With DFT (LDA), we obtain for AsGa₂AlP₄ (P4̄m2) a computed VBM–CBM gap of 0.0 eV. With MACE-MPA-0 (machine-learned potential), we obtain for ordered W₀.₂₅Mo₀.₇₅Ni (P6̄m2) a wavenumber of the lowest-lying optical phonon at the Brillouin zone centre (negative if imaginary) of 41.19 cm⁻¹. Calculations on ZrTa (Pm3̄m) with DFT (PBE) yield a DOS near EF (about ±0.2 eV) of 1.852 states/eV per atom and a ⟨vF⟩ of 4.404 10⁵ m/s. Calculations on HfNbTi₂O₈ (Pm) (shear strain of +1.2% between the [100] and [010] directions) with RPBE yield a highest spin moment of any atom of 0.297 μB. Calculations on Fe2C (Pnnm) (spins alternating (100) planes) with DFT (PBEsol) yield a V/N of 9 Å3/atom. With DFT (LDA), we obtain for VSnS4 (P2/m) a magnetic moment of 0.1 Bohr magnetons per atom. Calculations on NbWSe4 (P-3m1) (-2.4% biaxial strain in the (0001) plane) with GFN1-xTB (tight binding) yield a V/N of 18 Å3/atom. Calculations on NaBaZrNbO₆ (F4̄3m) with DFT (LDA) yield a V/N of 13 Å3/atom. With DFT (PBEsol), we obtain for an ultrathin sheet of ordered Sn₀.₅Ge₀.₅O₂ (uniaxial Δa/a0 = +1.6%, with a the shortest lattice vector) a strain energy per atom of 2.635 meV/atom and a 2D uniaxial stress σ (positive in tension) of 2.067 N/m. Calculations on Sr₂HfPbO₆ (Pmm2) with DFT (r2SCAN) yield a me* of 0.25 m_e. With DFT (PBEsol), we obtain for TiSiO₄ (F4̄3m) (I4̄ starting geometry) a computed VBM–CBM gap of 4.1 eV. Calculations on MnCoNi₆ (P4/mmm) (ε = -3% along [110], all other strain components zero) with DFT (PBEsol) (remark: doubtful) yield a strain energy per atom of 12.49 meV/atom. Calculations on Sb2SSeTe (R3m) (-0.75% biaxial strain in the (0001) plane) with r2SCAN+rVV10 yield a strain energy per atom of 0.981 meV/atom and an average in-plane stress (tensile positive) of -0.733 GPa. Calculations on VPtS4 (P2/m) with PBE+D3(BJ) yield an incompressibility of 54 GPa. Calculations on ordered Si₀.₅Ge₀.₅ (Cm) ([100] axis strained uniaxially by -1.5%) with DFT (PBEsol) yield a strain energy per atom of 2.632 meV/atom and a longitudinal stress in uniaxial tension (+) or compression (−) of -2.422 GPa. With PET-OMat-S (machine-learned potential), we obtain for RuV₂WO₁₀ (Pmn2₁) a V/N of 17 Å3/atom.